- AgCuNiBi (F-43m, cubic): GGA-PBE ρ 10.51 g/cm^3, nearest-neighbor distance averaged over all atoms 2.825 Å, lattice constant a 6.523 Å, avg. NN distance at the Bi site (8 neighbors) 2.825 Å
- ordered Hf0.25Zr0.75S2 (P-4m2, tetragonal): r²SCAN ρ 4.744 g/cm^3, nearest-neighbor distance averaged over all atoms 2.535 Å, lattice constant a 4.396 Å, c-axis lattice parameter 12.84 Å, avg. NN distance at the S site (2 neighbors) 2.535 Å
- LiMnF3 (R-3, rhombohedral): B3LYP computed band gap 5.78 eV
- MnSiN2 (Pna21), spins alternating (001) planes: HSE net magnetic moment μ 0.00 μB per atom